Simulation summary

According to HSE06, Cs3TlNp2Se6 in #12 has a calculated least direct gap of 1.48 eV.
At the HSE06 level, Tl3NbSe4 in I-43m shows a calculated least direct gap of 2.61 eV, a calculated band gap with spin-orbit coupling of 2.25 eV and a calculated least direct gap with spin-orbit coupling of 2.42 eV.